When Sn2Ge3SiN8 (space group C2/m) is calculated with DFT (PBE), the ΔHf is 0.06 eV atom⁻¹. We ran MS2 on tetragonal Ba₂RuTaO₆ (space group P4/mmm) (remark: doubtful: it includes the strain energy of another functional's geometry) and found that its ΔHf is -2.65 eV atom⁻¹. We ran MACE-MPA-0 (machine-learned potential) on cubic TbCd₂Ga (space group Fm3̄m) and found that its ΔHf is -0.20 eV atom⁻¹. When hexagonal Rb₅AgTe₃ (space group P6̄2m) is calculated with DFT (PBE) (remark: doubtful: it includes the strain energy of another functional's geometry), the ΔHf is -0.87 eV atom⁻¹. When monoclinic ZrVC₂ (space group C2/m) is calculated with DFT (PBE), the ΔHf is -0.56 eV atom⁻¹. We ran DFT (PBE) on trigonal Pb₃CGe₂ (space group P3m1) and found that its ΔHf is 0.77 eV atom⁻¹. When hexagonal Sc₂ZnGeO₆ (space group P6̄m2) is calculated with MACE-MPA-0 (machine-learned potential), the ΔHf is -2.54 eV atom⁻¹. When tetragonal Mg₂Ni₂Sn (space group P4/mbm) is calculated with DFT (PBE), the ΔHf is -0.20 eV atom⁻¹. We ran SCAN on KBiZr2O6 (space group P4/mmm) (remark: doubtful: it includes the strain energy of another functional's geometry) and found that its ΔHf is -2.79 eV atom⁻¹. We ran PET-OMat-S (machine-learned potential) on tetragonal Cr₂HfCN₂ (space group I4/mmm) (remark: not the ground state) and found that its ΔHf is -0.56 eV atom⁻¹. When rhombohedral PtCu₆ (space group R3̄m) is calculated with DFT (r2SCAN), the ΔHf is -0.03 eV atom⁻¹. When Mn3Si (Fm-3m) is measured, the formation enthalpy is -137 kJ/mol (298 K). We ran DFT (PBEsol) on cubic trimanganese silicide (space group Pm3̄m) and found that its ΔHf is -0.26 eV atom⁻¹. When trigonal ScGe₂SbTe₅ (space group P3m1) is calculated with rVV10, the ΔHf is -0.40 eV atom⁻¹. We ran DFT (LDA) on orthorhombic RhCo₃ (space group Cmmm) (remark: doubtful: it includes the strain energy of another functional's geometry) and found that its ΔHf is 0.13 eV atom⁻¹. As measured, NbC (cubic, Fm-3m) has a formation enthalpy of -33.6 kcal/mol. We ran SCAN on NbC (space group P-6m2) (remark: doubtful: it includes the strain energy of another functional's geometry) and found that its ΔHf is -0.20 eV atom⁻¹. When monoclinic ordered PbS₀.₅Se₀.₅ (space group P2₁/m) is calculated with MACE-MPA-0 (machine-learned potential), the ΔHf is -0.56 eV atom⁻¹. We ran PET-OMAD-S+D3(BJ) (machine-learned potential) on orthorhombic ordered Al₀.₅Ga₀.₅N (space group Pmc2₁) and found that its ΔHf is -1.12 eV atom⁻¹. We ran SevenNet-0+D3(BJ) (machine-learned potential) on tetragonal Li₄SrS₂Br₂ (space group P4/mmm) and found that its ΔHf is -1.66 eV atom⁻¹. We ran MACE-MPA-0 (machine-learned potential) on trigonal GaBiO₄ (space group P3₁21) and found that its ΔHf is -1.19 eV atom⁻¹. We ran DFT (PBE) on tetragonal ordered PbHf₀.₅Ti₀.₅O₃ (space group P4/mmm) and found that its ΔHf is -2.39 eV atom⁻¹. When tetragonal ZrRu₂N₃ (space group I4/mmm) is calculated with DFT (PBE), the ΔHf is -0.08 eV atom⁻¹. We ran rVV10 on W2Se3Te (space group Imm2) (Imm2 order with 29% unlike pairs) and found that its ΔHf is -0.32 eV atom⁻¹. We ran DFT (LDA) on Ga3N2As (space group P3m1) (remark: doubtful: it includes the strain energy of another functional's geometry) and found that its ΔHf is -0.32 eV atom⁻¹. When rhombohedral ordered Sn₀.₃Ge₀.₁Si₀.₆ (space group R3m) is calculated with PET-MAD-S 1.6 (machine-learned potential), the ΔHf is 0.14 eV atom⁻¹. When trigonal PtNiSn₂ (space group P3̄m1) is calculated with optB86b-vdW, the ΔHf is -0.47 eV atom⁻¹. We ran PET-MAD-S 1.6 (machine-learned potential) on La2GeMoN4 (space group P-6m2) and found that its ΔHf is -0.48 eV atom⁻¹. We ran DFT (PBE) on YLuPBi (space group R3m) and found that its ΔHf is -1.18 eV atom⁻¹. When SiSn (space group Pm-3m) is calculated with SCAN (remark: doubtful: it includes the strain energy of another functional's geometry), the ΔHf is 0.67 eV atom⁻¹. When MoRe3 (space group I4/mmm) is calculated with DFT (LDA) (remark: doubtful: it includes the strain energy of another functional's geometry), the ΔHf is 0.13 eV atom⁻¹. When monoclinic InSc₃O₆ (space group Cm) is calculated with rSCAN (remark: doubtful: it includes the strain energy of another functional's geometry), the ΔHf is -3.29 eV atom⁻¹. When ZnAu (Pm-3m) is measured, the formation enthalpy is -46.1 kJ/mol (298 K). We ran DFT (r2SCAN) on B2 ZnAu (space group Pm-3m) and found that its ΔHf is -0.22 eV atom⁻¹. When NbCr (space group R-3m) is calculated with revPBE (remark: doubtful: it includes the strain energy of another functional's geometry), the ΔHf is 0.43 eV atom⁻¹.